Within r²SCAN+rVV10, the removal of one surface atom as CH2(g) on initially bare diamond(100), with symmetric dimers (2×1), after adsorbing 7.9 H per nm² (1.01 nm² cell) (remark: not checked against measurements; an upper bound; r2SCAN+rVV10's magnetism here may be an artefact) is found to have a removal energy (at the easiest site found, with any ligands taken from the surface) of 10.04 eV.
The reaction MoCp2H2 → C10H11Mo* + H* (by C-H scission; MoCp2H2 = bis(cyclopentadienyl)dihydridomolybdenum) at a full inhibitor layer of aniline (bound by aniline → C6H6N* + ½ H2; 2.6 per nm²) on clean molybdenum (110) surface (1.54 nm² supercell, gas pressure 10 Pa) was studied in transition-state theory on rev-vdW-DF2//r²SCAN+rVV10 (remark: not checked against measurements; an upper limit; from a constrained structure, not a true saddle; the true top may be higher; with estimated vibrations), where its Arrhenius activation energy of the reaction from the adsorbed state (250 °C) equals 2.06 eV, its log10 of the rate constant of the reaction from the adsorbed state in s⁻¹ (250 °C) equals -7.9 and its log10 of the reaction probability per collision (250 °C) equals -19.5.
Within ωB97X-D3(BJ), the abstraction reaction MoO2Br2 + CH3 → MoO2Br + CH3Br in the gas phase is found to have an activation entropy at 298 K and 1 bar (from separated reactants, doublet path) of -127.9 J/(mol K) and a zero-point contribution to the activation enthalpy (from separated reactants, doublet path) of 9.7 kJ/mol.
The reaction H* + H* → H2(g) (recombinative desorption) at neighbouring atoms of two dimers in one row (Ge-H and Ge-H) on H-covered Si(001)-2×1, with its top three layers of Ge (2.36 nm² cell) was studied in HSE06-D3(BJ)//r²SCAN+rVV10 with a ωB97M-V cluster correction (remark: not checked against measurements), where its reaction energy (to the separated products) equals 1.81 eV.
Within rev-vdW-DF2//r²SCAN+rVV10, O3 on aminated monoclinic-phase HfO2(001), 3.8 μ₂-NH2 and 3.8 μ₂-OH per nm² (coverage 0.95 per nm², reacted: split into O2H (with H from the surface, on Hf) and NOH2 (with NH2 from the surface, unbound), 1 O-O bond opened) (remark: not checked against measurements; the surface is metastable, as it has a lower form; other products may be lower) is found to have a reactive adsorption energy from the gas (negative if exothermic) of -1.36 eV.
An O atom (neighbours In at 2.10 Å (which has 4 O), Zn at 2.13 Å (5 O), In at 2.27 Å (6 O), In at 2.29 Å (4 O); 3.31 Å from the defect) at an O vacancy holding one H (charge 0; as H on metal; the missing O was bonded to 2 In, 1 Ga and 1 Zn; nearest metals Zn at 1.9 Å, In at 1.9 Å, Zn at 2.7 Å, In at 2.7 Å and In at 3.5 Å) in In-Ga-Zn oxide (amorphous, 4:1:1 metal atomic ratio) was studied in DFT (r2SCAN) (remark: not checked against measurements; a learned potential made the glass; it may ionize in a larger cell; this form is never the stable one in HSE06), where its isotropic ¹⁷O hyperfine coupling equals -63.8 MHz, its principal ¹⁷O hyperfine value (smallest in size) equals -54.4 MHz, its principal ¹⁷O hyperfine value (middle in size) equals -54.6 MHz and its principal ¹⁷O hyperfine value (largest in size) equals -82.4 MHz.
tetragonal (P42/nmc) Hf0.5Zr0.5O2:Y with Y at a cation-site fraction of 6.25% and compensating V_O at an O-site fraction of 1.56% (in-plane cell vectors of the polar phase's (111) plane scaled by +2% biaxial strain, own orientation of lowest energy, one special quasi-random Hf15Zr15Y2O63 cell) was studied in DFT (PBEsol) (remark: not checked against measurements; the tetragonal cell is distorted, and is tetragonal only on average), where its computed band gap (counting any defect levels) equals 3.82 eV.
the reaction SiHCH3* → SiCH3* + H* on Ru(0001) was studied in r²SCAN+rVV10//rev-vdW-DF2 (remark: not checked against measurements; a bond is so stretched that an adsorbate may be little more than its pieces), where its reaction energy (each species adsorbed separately) equals -0.12 eV.
Within CCSD(T)//ωB97X-D3(BJ), electron-impact ion-pair formation from gas-phase SnOBr giving SnBr⁺ and O⁻ (remark: not checked against measurements) is found to have a thermochemical threshold energy at 0 K of 9.03 eV.
Within r²SCAN ΔSCF on r²SCAN+rVV10 geometries, a C atom (bonded to 3 H and C; one of 3 alike) of intact adsorbed tBuNH2 on clean (100) surface of silicon with p(2×2) ordering of buckled dimers (surface coverage 0.85 nm⁻²) (remark: not checked against measurements) is found to have a core-level C 1s binding-energy shift (relative to C bonded to 3 H and C in gaseous tBuNH2) of -0.08 eV, an initial-state part of the C 1s shift (relative to C bonded to 3 H and C in gaseous tBuNH2) of 1.57 eV and a final-state (screening) part of the C 1s shift (relative to C bonded to 3 H and C in gaseous tBuNH2) of -1.65 eV.
Within DFT (r2SCAN), an O atom (bonded to 1 In and 3 Zn; 3.20 Å from the defect) at an O vacancy (charge +2; the missing O was bonded to 4 Zn; nearest metals Zn at 2.0 Å, Zn at 2.1 Å, Zn at 2.2 Å, Zn at 2.8 Å and Zn at 3.3 Å) in In-Ga-Zn oxide (amorphous, 1:1:4 metal atomic ratio) (remark: not checked against measurements; a learned potential made the glass; without the cell's charged background, about 0.2 eV higher per unit of positive charge; with the core hole its sign may differ) is found to have an initial-state O 1s binding-energy shift (relative to its element's mean in the defect-free film) of -0.15 eV and an initial-state O 1s binding-energy shift (relative to the same atom without the defect) of 0.14 eV.
A top Al atom (originally bonded to 3 O and 3 F) carrying 3 Br (the surface has 3 F fewer) on fluorinated α-Al2O3 (0001) surface with an F coverage of 15.3 nm⁻² (1.37 nm² surface cell) was studied in r²SCAN+rVV10, where its Bader charge of the Al atom equals 2.42 e, its total Bader charge of the ligands equals -2.33 e, its outward displacement of the Al atom equals 2.73 Å, its length of the Al atom's shortest bond to the surface equals 1.87 Å and its number of the Al atom's remaining bonds to the surface equals 1.
Within PBE0-D3(BJ)/SMD//B3LYP-D4, the aqueous cleavage of the Ge-Si bond of GeH(SiH3)F-SiH3 (a cluster model of SiGe) by water (3 further explicit waters, in pure water, an alternative to the lowest path found, direct path with no adduct) (remark: this method missed its lab check; ωB97M-V's barriers for Ge and SiGe are far above those from measured etch rates) is found to have a Gibbs energy barrier at 25 °C (largest rise from the reactants or any minimum reached first) of 161.2 kJ/mol.
Within LAK + Boltzmann transport with a constant mean free path, CaGe2Pt2 (space group P4/nmm) (geometry optimized at the r²SCAN level) (remark: the same calculation in r2SCAN missed its lab check; the mean Hall coefficient's sign depends on the scattering that is assumed; so anisotropic that a polycrystal's value can lie far from the mean) is found to have an ordinary weak-field Hall coefficient at 295 K (negative if electron-like) (field along a) of 0.801 ×10⁻¹⁰ m³/C, an ordinary weak-field Hall coefficient at 295 K (negative if electron-like) (field along c) of 0.426 ×10⁻¹⁰ m³/C and an ordinary weak-field Hall coefficient at 295 K (negative if electron-like) (averaged over directions) of 0.676 ×10⁻¹⁰ m³/C.
Interstitial Al in Al2Sc (space group Fd-3m) (Al-Al dumbbell on Al's site, oriented about ⟨01-1⟩) was studied in RPBE + dilute-defect thermodynamics (remark: not checked against measurements), where its effective (Arrhenius) formation energy at 300 °C (stoichiometric crystal) equals 3.66 eV, its effective (Arrhenius) formation energy at 300 °C (0.2 at.% excess Al) equals 3.20 eV and its effective (Arrhenius) formation energy at 300 °C (0.2 at.% excess Sc) equals 4.12 eV.
Within PBEsol with a finer k-mesh on r²SCAN+rVV10 geometries, tetragonal-phase (P4mm) BaTiO3(001) with RuO2-terminated SrRuO3(001) top and bottom contacts shorted together (17 cation planes thick, ending in BaO, cubic perovskite SrRuO3 strained to fit the film, abrupt single-domain model, with Sr in place of all the outermost cations at its top interface) (remark: not checked against measurements) is found to have an energy difference between the polarities (polarized up minus down) of -0.02 J/m².
the surface reaction CH3N(CH3)CH2CHN(CH3)CH3_ads → CH3N(CH3)CH2CHN(CH2)CH3_ads + H_ads on CoAl(110), Al/Co termination was studied in harmonic transition-state theory on rev-vdW-DF2 (remark: this method missed its lab check on barriers), where its log10 of the forward rate constant in s⁻¹ (200 °C) equals 9.4, its log10 of the forward rate constant in s⁻¹ (300 °C) equals 10.1, its log10 of the forward rate constant in s⁻¹ (400 °C) equals 10.6 and its log10 of the backward rate constant in s⁻¹ (300 °C, per site at unit coverages) equals 4.6.
Within r²SCAN+rVV10, vacancy-compensated Ba-doped Pca2₁ HfO2, Ba on 3.12% of cation sites and vacancies on 1.56% of O sites (in-plane cell vectors of the polar phase's (001) plane scaled by -3% biaxial strain, own orientation of lowest energy, one special quasi-random Hf31BaO63 cell) (remark: not checked against measurements) is found to have a shortest edge of the pseudocubic cell of 4.869 Å, a middle edge of the pseudocubic cell of 5.095 Å and a longest edge of the pseudocubic cell of 5.306 Å.
Within PBE0-D3(BJ) on r²SCAN+rVV10 geometries, the reaction Si-O + H2 → Si-H + H-O of one molecule with one Si-O bond in methylated silica glass (SiCOH) with equal numbers of methyl groups and Si atoms (simulation cell Si22C22O33H66) (site selected as typical, Si–O distance 1.63 Å, first shell of 3 O and 1 C for the attacked Si and 2 Si for the leaving O, Si–O–Si = 148°) (remark: barely checked against measurements; the glass is a bond-switching model; probably about 0.2 eV too low, to judge by coupled cluster on molecules) is found to have a transition-state energy (relative to the free gas and the empty glass) of 2.63 eV and an activation barrier (from the molecule's lowest state beside the bond) of 2.64 eV.
an isolated neutral P–S atom pair (lowest electronic state found, head-on collision, vs. center-of-mass energy) was studied in scalar-relativistic CCSD(T) (remark: not checked against measurements), where its distance of closest approach (at 1000 eV) equals 0.4234 Å and its distance of closest approach (at 3000 eV) equals 0.2573 Å.
the gas-phase reaction cyclo[C(CH2CH3)(SiH3)CHCHCHCH] → cyclo[C(CHCH3)CHCHCHCH] + SiH4 was studied in CCSD(T)//PBE0-D3(BJ) (remark: not checked against measurements), where its reaction enthalpy at 298 K equals 96.2 kJ/mol.
Within r²SCAN-D4//ωB97X-D3(BJ), the gas-phase ion-pair formation e⁻ + 4-CF3C6H4NH2 → C7H5F3N⁺ (SMILES [NH]c1ccc(C(F)(F)F)cc1) + H⁻ + e⁻ (parent molecule: 4-(trifluoromethyl)aniline) (remark: not checked against measurements) is found to have a thermochemical threshold energy at 0 K of 11.69 eV.
A selenium-on-oxygen substitution in GaInO4Zn (space group P2/m) (Ga and Zn ordered in rows, charge +3, spin 1/2, on the O site with 1 Ga and 3 In at a mean 2.15 Å, about C1 symmetry, nucleus: In with 6 O at 2.15 to 2.27 Å, 3.2 Å from the atom with the most spin) was studied in hybrid DFT (HSE06) (remark: this charge is never the stable one; the isotropic part lacks core polarization), where its principal ¹¹⁵In hyperfine value (smallest in size) equals -49.6 MHz, its principal ¹¹⁵In hyperfine value (middle in size) equals -50.8 MHz and its principal ¹¹⁵In hyperfine value (largest in size) equals -55.1 MHz.
the reaction C2H5* → CH3* + CH2* on Si-terminated C54-TiSi2(111) was studied in harmonic transition-state theory on r²SCAN+rVV10//rev-vdW-DF2 (remark: the same calculation in rev-vdW-DF2 missed its lab check on barriers), where its log10 of the forward rate constant in s⁻¹ (200 °C) equals -7.5, its log10 of the forward rate constant in s⁻¹ (300 °C) equals -3.8, its log10 of the forward rate constant in s⁻¹ (400 °C) equals -1.2 and its log10 of the backward rate constant in s⁻¹ (300 °C, per site at unit coverages) equals -1.8.